Calculated properties

dissociation of adsorbed MoO2Br2 into adsorbed MoO2Br and Br on O-covered, Si-terminated tetragonal MoSi2(112) (12.1 O nm⁻²), 1.24 nm² cell / harmonic transition-state theory on RPBE//rev-vdW-DF2 (remark: the surface itself rearranges; the layer has a lower arrangement that the search missed; the layer rearranges into a higher form than its reference, and a lower one may exist; may include a further rebuilding of the surface) / log10 of the backward rate constant in s⁻¹ (300 °C, per site at unit coverages) -10.1
gas-phase reaction IrO3 → IrO2 + O / r2SCAN+rVV10//PBE0-D3(BJ) (remark: not checked against measurements) / reaction enthalpy at 298 K 482.8 kJ/mol
gas-phase reaction TaCl4(NiPr2) → TaHCl4 + iPrN=CMe2 / transition-state theory on ωB97M(2)//PBE0-D3(BJ) (remark: not checked against measurements; the saddle lies below the separated products) / log10 of the high-pressure rate constant in s⁻¹ (200 °C) -7.7 / log10 of the high-pressure rate constant in s⁻¹ (300 °C) -4.1 / log10 of the high-pressure rate constant in s⁻¹ (400 °C) -1.5
N dangling bond (backed by three Ga) with added H near the interface of SiO2 on the polar faces of GaN, 1.0 Å into the GaN from interface 2, the N face, (000-1), of GaN against SiO2 / HSE06 hybrid DFT (remark: one site in one model; a lower structure may be missing; not checked against measurements) / binding energy (positive if bound) relative to interstitial H 4.8 Å into the GaN (Fermi level at the VBM of GaN) 1.96 eV / binding energy (positive if bound) relative to interstitial H 4.8 Å into the GaN (Fermi level at mid-gap of GaN) 3.56 eV / binding energy (positive if bound) relative to interstitial H 4.8 Å into the GaN (Fermi level at the CBM of GaN) 2.88 eV
rearranged, initially bare monoclinic HfO2(001) surface at an adsorbed HF coverage of 11.4 nm⁻², 1.05 nm² cell / r2SCAN+rVV10 (remark: a rebuilt layer, which a real surface needn't reach; from a provisional projection) / mean ICOHP of the intact back bonds to Hf before the modification (surface O bonded to 1 H of the added atoms) -7.17 eV / mean ICOHP of the intact back bonds to Hf after the modification (surface O bonded to 1 H of the added atoms) -5.06 eV
dried amorphous SiO2, with strained, exposed Si and 1.4 free OH per nm², reaction O-H* + HfCl4 → O-HfCl3* + HCl (first ligand exchange), 1.45 nm² cell / rev-vdW-DF2//r2SCAN+rVV10 (remark: not checked against measurements; one patch of a glass that a learned potential made) / adsorption energy before reaction (negative if bound) -1.00 eV / reaction energy (from the separated reactants to the separated products) -0.29 eV / reaction energy (from the separated reactants to the adsorbed products, before desorption) -0.68 eV / desorption energy of the gaseous product 0.39 eV
bare Mo(110), reaction [C4H9S]* + GaMe3 → Me* + [C4H9S]GaMe2 (GaMe3 = trimethylgallium) at a full inhibitor layer of butanethiol (bound by BuSH → C4H9S* + ½ H2; 5.9 per nm²), 1.54 nm² cell, gas at 10 Pa / transition-state theory on rev-vdW-DF2//r2SCAN+rVV10 (remark: not checked against measurements; a higher saddle may lie on the way; from a constrained structure, not a true saddle; other bonds change too; with estimated vibrations) / log10 of the net rate per site in s⁻¹, ignoring competing reactions (150 °C) -28.9 / log10 of the net rate per site in s⁻¹, ignoring competing reactions (250 °C) -23.6 / log10 of the net rate per site in s⁻¹, ignoring competing reactions (350 °C) -20.0
B2Br4(g) + e⁻ → BBr2⁻(g) + BBr2(g), parent molecule: diboron tetrabromide / ωB97M-V//ωB97X-D3(BJ) (remark: not checked against measurements) / thermochemical threshold energy at 0 K 2.74 eV
half-Heusler MgNiSb (F-43m), r2SCAN structure / r2SCAN+SOC / product ρλ of resistivity and mean free path (constant mean free path) 10.7 ×10⁻¹⁶ Ω m²
La-doped, O-deficient Pca2_1 ZrO2 with La on 6.25% of cation sites and O vacancies on 1.56% (charge-compensating) plus 1.56% (uncompensated) of the O sites, stress-free, one quasi-random Zr30La2O62 cell, uniform polarization reversal through the tetragonal structure / r2SCAN+rVV10 (remark: an electronic state is unsure) / mean travel of the anions relative to the cations 0.482 Å / effective charge of an anion over its travel -1.90 e
substitutional Al on the Se site in freestanding 2H-MoSe2 monolayer / HSE06 hybrid DFT (remark: not checked against measurements) / formation energy when neutral (from fcc Al and solid Se) 3.30 eV
NH2/NH-terminated amorphous Si3N4 (4.3 NH2/nm², 4.3 NH/nm²), reaction N-H* + SiHCl3 → N-SiHCl2* + HCl, 1.16 nm² cell, gas at 10 Pa / transition-state theory on r2SCAN+rVV10 (remark: this method missed its lab check on sticking probabilities; its edge-sharing tetrahedra may be unusually reactive; one patch of a glass that a learned potential made; the adsorbed by-product has given its proton to another atom; the slab has a lower form) / log10 of the reverse rate constant in s⁻¹ (250 °C) 7.7
the gas-phase dissociative ionization e⁻ + GeH2I → GeHI⁺ + H + 2 e⁻ / ωB97M-V//ωB97X-D3(BJ) (remark: not checked against measurements) / thermochemical threshold energy at 0 K 10.83 eV
fluorite-type PtAl2 (Fm-3m) / r2SCAN+rVV10//rev-vdW-DF2 (remark: not checked against measurements) / harmonic free energy of formation at 200 °C -0.914 eV/atom / harmonic free energy of formation at 300 °C -0.910 eV/atom / harmonic free energy of formation at 400 °C -0.906 eV/atom
antipolar Pbca-HfO2 with 37.5% of the host cations replaced by titanium, stress-free, one quasi-random Hf20Ti12O64 cell / DFT (PBEsol) (remark: not checked against measurements) / calculated band gap (counting any defect levels) 2.49 eV
a parallel bilayer of MoS2 in AbA BcB stacking, under a vertical pressure of 0.5 GPa, sites lettered from the bottom, anions in capitals / r2SCAN+rVV10 (remark: not checked against measurements) / calculated band gap 1.25 eV
melt-quenched amorphous InGaZnO4 (quench rate 270 K/ps), In atom (bonded to 5 O and 1 H; to 5 O without the defect; 2.06 Å from the defect) at interstitial H (charge -1; as H on metal; nearest metals Zn at 1.6 Å, In at 2.1 Å, Ga at 2.3 Å, Ga at 2.9 Å and Ga at 3.0 Å) / HSE06 on r2SCAN geometries (remark: such values missed their lab check, which had only other elements; a learned potential made the glass; usually not the lowest form at this charge; the sign means little, as η is near 1) / quadrupole coupling C_Q of ¹¹⁵In 131 MHz
gas-phase reaction SiH3(iPr) → SiH2 + C3H8 / PBE0-D3(BJ) / magnitude of the transition state's imaginary frequency 1137 cm-1 / Si-H distance in the transition state (breaking bond) 1.491 Å / Si-C distance in the transition state (breaking bond) 2.298 Å / C-H distance in the transition state (forming bond) 1.593 Å
Pca2_1 Hf0.5Zr0.5O2 (100) slab in vacuum (6 cation layers), polar axis c, Hf and Zr in alternate planes, 1×2 cell, bare, doped with 1 Sr for Hf and 1 O vacancy per 51 Å² cell, dopants in the second cation layer at the face with the lower vacuum level before doping / r2SCAN on r2SCAN+rVV10 geometries (remark: not checked against measurements; includes a lasting rearrangement of the host) / solution energy (taking up rock-salt SrO and giving off monoclinic HfO2) 0.616 eV per Sr / change on doping in the vacuum-level step (face with the higher vacuum level before doping minus face with the lower vacuum level before doping) 0.33 eV
non-crystalline Ga-Zn oxide of metal composition Ga:Zn = 1:1, O atom (bonded to 1 Ga and 3 Zn; 2.77 Å from the defect) at interstitial H (charge -1; as H on metal; nearest metals Ga at 1.6 Å, Ga at 2.2 Å, Ga at 3.0 Å, Zn at 3.1 Å and Zn at 3.3 Å) / LAK on r2SCAN geometries (remark: such values missed their lab check; a learned potential made the glass; usually not the lowest form at this charge) / quadrupole coupling C_Q of ¹⁷O -0.97 MHz
H-covered Si(001)-2×1, strained by −3.0% in its plane, reaction SiH4(g) + H* → SiH3* + H2(g) (exchange with a surface group; the molecule's Si atom gives one of its own H atoms to the leaving group, and takes the surface's) at a surface Si atom, 2.22 nm² cell / RPBE//r2SCAN+rVV10 (remark: not checked against measurements) / adsorption energy before reaction (negative if bound) 0.11 eV / reaction energy (from the separated reactants to the separated products) 0.06 eV / reaction energy (from the separated reactants to the adsorbed products, before desorption) 0.10 eV / desorption energy of the gaseous product -0.04 eV
a-Al2O3 with a surface OH coverage of 7.2 per nm², reaction OH* + Hhfac → hfac* + H2O (Hhfac = hexafluoroacetylacetone (enol)), 1.11 nm² cell / rev-vdW-DF2//r2SCAN+rVV10 (remark: not checked against measurements; one patch of a glass that a learned potential made; the slab has a lower form) / reaction energy (from the separated reactants to the adsorbed products) -1.14 eV / reaction energy (from the separated reactants to the separated products) 0.16 eV / desorption energy of the gaseous product 1.30 eV
ordered Sc0.125Al0.875N (Cm), substitutional barium impurity at the scandium site (Ba_Sc), an ordered alloy / r2SCAN with HSE06 band edges (remark: the host's gap may be too narrow; this method missed its lab check) / transition level above valence band (+2/+1) 0.88 eV / transition level below conduction band (+2/+1) 4.47 eV
loss of one Cl atom from adsorbed AlClI2 to the Al/Ni-terminated NiAl(110) surface, leaving AlI2* and Cl* / harmonic transition-state theory on optB88-vdW//rev-vdW-DF2 (remark: the same calculation in rev-vdW-DF2 missed its lab check on barriers; a pose with a barely broken bond is lower) / log10 of the forward rate constant in s⁻¹ (200 °C) 8.5 / log10 of the forward rate constant in s⁻¹ (300 °C) 9.3 / log10 of the forward rate constant in s⁻¹ (400 °C) 9.8
H in-diffusion at Al-terminated Al3Ti(110), 1.4 H atoms/nm², from its most stable site on the surface to that up to 2.15 Å deep, no tunneling / rev-vdW-DF2 + harmonic transition-state theory (remark: not checked against measurements) / log10 of the rate constant in s⁻¹ (200 °C) 7.6 / log10 of the rate constant in s⁻¹ (300 °C) 8.6 / log10 of the rate constant in s⁻¹ (400 °C) 9.3
surface-hydroxylated m-ZrO2(-111) (4.5 OH_br/nm²), O atom (bonded to Mo; accepting an H bond from O) of intact adsorbed MoO2Cl2, coverage 0.75 per nm² / r2SCAN ΔSCF on r2SCAN+rVV10 geometries (remark: not checked against measurements; a bond of the surface opens) / core-level O 1s binding-energy shift (relative to O bonded to Mo in gaseous MoO2Cl2) -2.76 eV / initial-state part of the O 1s shift (relative to O bonded to Mo in gaseous MoO2Cl2) -1.06 eV / final-state (screening) part of the O 1s shift (relative to O bonded to Mo in gaseous MoO2Cl2) -1.70 eV
In-Ga-Zn oxide (amorphous, 1:1:2 metal atomic ratio), O atom (neighbours Zn at 1.97 Å (which has 4 O), Zn at 2.01 Å (3 O), Zn at 2.03 Å (4 O), In at 2.17 Å (6 O); 3.1 Å from the defect) at an O vacancy (charge 0; the missing O was bonded to 1 Ga and 2 Zn; nearest metals Ga at 1.5 Å, Zn at 1.6 Å, Zn at 2.0 Å, Zn at 3.5 Å and Zn at 3.6 Å) / r2SCAN meta-GGA (remark: not checked against measurements; a learned potential made the glass; with the core hole its sign may differ) / initial-state O 1s binding-energy shift (relative to its element's mean in the defect-free film) 0.10 eV / initial-state O 1s binding-energy shift (relative to the same atom without the defect) 0.22 eV
wurtzite gallium nitride (P63mc), substitutional beryllium impurity at the gallium site (Be_Ga), charge -1, no free-carrier scattering, 1e20 defects/cm³, averaged over directions / HSE06 (partly with r2SCAN force constants) + T-matrix and Boltzmann transport (remark: the same calculation in r2SCAN missed its lab check on dopants that give free carriers; the defect's scattering is probably a little low) / lattice thermal conductivity at 300 K (with only the defect's force-constant change) 173 W/(m K)
hcp Re(0001)/fcc Rh(111) interface, listed from the bottom up, strained by up to 1.3%, close-packed rows parallel / r2SCAN meta-GGA (remark: an idealized interface) / interlayer spacing (between the lower Re and the upper Rh) 2.13 Å / shortest Re-Rh distance (between the lower Re and the upper Rh) 2.64 Å
t-HfO2:Ba (P42/nmc) with 3.12% Ba on the cation sublattice and 1.56% charge-compensating V_O on the O sublattice, clamped to the polar phase's (111) plane at +2% biaxial strain, in its own lowest orientation, one quasi-random Hf31BaO63 cell / r2SCAN+rVV10 (remark: not checked against measurements; the tetragonal cell is distorted, and is tetragonal only on average) / shortest edge of the pseudocubic cell 5.123 Å / middle edge of the pseudocubic cell 5.126 Å / longest edge of the pseudocubic cell 5.159 Å
ZrO2:Ge (Pca2₁, Ge on 6.25% of cation sites), (001) film at 0% biaxial strain, one quasi-random Zr30Ge2O64 cell / r2SCAN+rVV10 / volume per cation site 33.84 Å³ / mean polar displacement of the anions from their fluorite sites 0.233 Å / mean in-plane stress (positive if tensile) 0.0 GPa
BN/CuInP2Se6 heterostructure (monolayer on polar monolayer), √7×√7 on 1×1 cells, rotated by 19°, the polar layer strained to fit, the polar layer's dipole towards BN, which lies on its side with the Cu / HSE06-D3(BJ) on r2SCAN+rVV10 geometries (remark: not checked against measurements) / electrostatic potential step (vacuum above minus below) 0.535 V